DFT results

At the PBE level, orthorhombic Hf2KLaO6 (Amm2, no. 38) (started as Amm2) shows a heat of formation of -3.31 eV/atom.
According to r²SCAN, trigonal ordered Sc0.5In0.5N (P3m1, no. 156) has a heat of formation of -1.04 eV/atom.
According to MACE-MPA-0 (machine-learned potential), orthorhombic B4MoV (Pmmm, no. 47) has a heat of formation of -0.52 eV/atom.
According to PBE, monoclinic ordered Ge0.4Si0.6O2 (C2, no. 5) (remark: doubtful: it relaxed to a cell whose proportions differ from the given one's by over 8%) has a heat of formation of -2.29 eV/atom.
At the rev-vdW-DF2 level, CaCuGaP2 (I-4m2) shows a heat of formation of -0.51 eV/atom.
At the PBE level, trigonal Au2MgO4Si (P-3m1, no. 164) shows a heat of formation of -1.22 eV/atom.
At the rev-vdW-DF2 level, GeHfCSn (R3m) shows a heat of formation of 0.19 eV/atom.
At the PBE level, orthorhombic GaInSeTe (Fmmm, no. 69) (remark: doubtful: it includes the strain energy of another functional's geometry) shows a heat of formation of -0.38 eV/atom.